Simulation summary

Ni in Fm-3m, ↑↓↑↓ spin stacking of (001) planes / PBE (remark: doubtful: it includes the strain energy of another functional's geometry) / E − E(FM start) 57.11 meV per Ni atom